Simulation summary

Task: estimate the BEEF-vdW on rescaled rev-vdW-DF2 geometries result for P in place of one Si atom 4.4 Å below the Si-terminated tetragonal MoSi2(112) surface (remark: the same calculation in rev-vdW-DF2 missed its lab check on pure metals).
Answer: P-on-Si defect formation energy E_f (chemical potentials: gas-phase PH₃ − 3/2 H₂ for P, elemental solid for Si) -0.10 eV

Task: estimate the r²SCAN+rVV10 on rescaled rev-vdW-DF2 geometries result for P_Ni in NiSi(010) (Ni/Si-terminated, site depth 5.0 Å) (b < a < c setting) (remark: the same calculation in rev-vdW-DF2 missed its lab check on pure metals).
Answer: ΔE for host + PH₃(g) → host with P replacing one Ni + 3/2 H₂(g) + Ni(s, ferromagnetic) 3.02 eV

Q: What does RPBE on rescaled rev-vdW-DF2 geometries give for F_Si defect 4.6 Å beneath the Si/Ti-terminated (131) surface of C54 TiSi₂ (c > b > a cell setting) (remark: the same calculation in rev-vdW-DF2 missed its lab check on pure metals)?
A: The substitution energy of F for Si (F referenced to gas-phase HF minus ½ H₂, Si to solid Si) is 2.24 eV.

Q: What does rev-vdW-DF2 give for a single Ag_Rh defect on a site 4.5 Å under the stepped (211) surface of Rh (remark: this method missed its lab check on pure metals)?
A: The Ag_Rh defect formation energy with chemical potentials from solid Ag and solid Rh is 1.15 eV.

Task: estimate the RPBE on rescaled rev-vdW-DF2 geometries result for Ge in place of one Mo atom 3.0 Å below the Mo(100) surface (remark: the same calculation in rev-vdW-DF2 missed its lab check on pure metals).
Answer: Ge_Mo defect formation energy with chemical potentials from solid Ge and solid Mo -0.01 eV and E_segr from a like site at 4.6 Å depth to this site (negative if exothermic) -0.47 eV

Q: What does rev-vdW-DF2 give for S in place of one Cu atom 5.4 Å below the Cu(100) surface (remark: this method missed its lab check on pure metals)?
A: The energy to replace one copper atom with sulfur, using gaseous H₂S minus H₂ as the source and solid copper as the sink is 0.48 eV.